Task: estimate the PBE result for a (0001) film of RbSn3 (≈8 Å thick, Rb → Li substitution at the outermost Rb sites).
Answer: electronic DOS in a window of about ±0.2 eV centered on the Fermi energy 0.361 states/eV per atom

Q: What does PBE give for MoAs2 (I4/mmm, no. 139)?
A: The electronic DOS in a window of about ±0.2 eV centered on the Fermi energy is 0.683 states/eV per atom and the average Fermi velocity is 5.580 10⁵ m/s.

Q: What does LDA give for the VAg3 (111) surface (Pm-3m, no. 221) (7.2 Å thick film)?
A: The electronic DOS in a window of about ±0.2 eV centered on the Fermi energy is 0.982 states/eV per atom, the spin polarization around the Fermi energy is 73.68 % and the largest single-site spin moment (m_max) is 3.031 μB.

Task: estimate the RPBE+D3 result for La2BiO2 (I4/mmm) (remark: doubtful).
Answer: electronic DOS in a window of about ±0.2 eV centered on the Fermi energy 0.162 states/eV per atom

Task: estimate the r²SCAN result for the TaSiC2 (11-20) surface (R3m, no. 160) (4.8 Å thick film).
Answer: electronic DOS in a window of about ±0.2 eV centered on the Fermi energy 0.253 states/eV per atom

Q: What does PBE give for L10 NiFe (P4/mmm)?
A: The electronic DOS in a window of about ±0.2 eV centered on the Fermi energy is 0.612 states/eV per atom, the average Fermi velocity is 4.598 10⁵ m/s, the spin polarization around the Fermi energy is -33.22 % and the largest single-site spin moment (m_max) is 2.600 μB.
Experimentally, Fe0.5Ni0.5 (alloy, Fm-3m) has an ordered moment of 2.6 μB (for Fe, neutron diffraction and magnetometry).

Task: estimate the LDA result for NbW (Cmmm, no. 65).
Answer: electronic DOS in a window of about ±0.2 eV centered on the Fermi energy 0.643 states/eV per atom and average Fermi velocity 7.336 10⁵ m/s

Q: What does PBE give for the (100) surface of In3Ga2 (I4/mmm) (5.1 Å film) (remark: doubtful)?
A: The electronic DOS in a window of about ±0.2 eV centered on the Fermi energy is 0.533 states/eV per atom.

Q: What does PBE give for Ti2NBr (P-6m2)?
A: The electronic DOS in a window of about ±0.2 eV centered on the Fermi energy is 0.637 states/eV per atom, the average Fermi velocity is 2.524 10⁵ m/s, the Hill-averaged shear modulus G_H is 86.79 GPa, the modulus of elasticity (Hill average) is 211.7 GPa, the C11 is 274.5 GPa and the C12 is 63.73 GPa.

Task: estimate the LDA result for the (100) surface of Pt2GeSi (Pmn21) (5.5 Å film).
Answer: electronic DOS in a window of about ±0.2 eV centered on the Fermi energy 0.456 states/eV per atom

Task: estimate the PBE result for MnP-type ZrTe (Pnma).
Answer: electronic DOS in a window of about ±0.2 eV centered on the Fermi energy 0.438 states/eV per atom

Q: What does PBEsol give for the HfTi2N3 (10-10) surface (P-3m1, no. 164) (7.9 Å thick film) (remark: doubtful: the average over energy may be far from the value at the Fermi level itself, and can even change the other way)?
A: The electronic DOS in a window of about ±0.2 eV centered on the Fermi energy is 0.509 states/eV per atom.

Q: What does PBEsol give for the RhCo (11-20) surface (P-6m2, no. 187) (9.2 Å thick film) (remark: doubtful)?
A: The electronic DOS in a window of about ±0.2 eV centered on the Fermi energy is 1.296 states/eV per atom.

Task: estimate the PBE result for delafossite PtCoO2 (remark: doubtful).
Answer: electronic DOS in a window of about ±0.2 eV centered on the Fermi energy 0.162 states/eV per atom

Q: What does PBEsol give for the (001) surface of AgCuSn (I4/mmm) (6.3 Å film)?
A: The electronic DOS in a window of about ±0.2 eV centered on the Fermi energy is 0.279 states/eV per atom.

Task: estimate the r²SCAN result for the (110) surface of Fe2CoNi (Pmmm) (8.1 Å film).
Answer: electronic DOS in a window of about ±0.2 eV centered on the Fermi energy 0.947 states/eV per atom, spin polarization around the Fermi energy -71.37 % and largest single-site spin moment (m_max) 2.992 μB